First-principles data

Q: What does r2SCAN give for TlCN [R3m]?
A: The net spin moment is 0.00 μ_B/atom.

Task: estimate the r2SCAN result for NbLaSiH [P4/nmm].
Answer: net spin moment 0.00 μ_B/atom

Task: estimate the r2SCAN result for NaLiAu4 [F-43m].
Answer: average volume per atom 19.6 A^3/atom

Task: estimate the r2SCAN result for TiLi3RbO4 [P-1].
Answer: net spin moment 0.00 μ_B/atom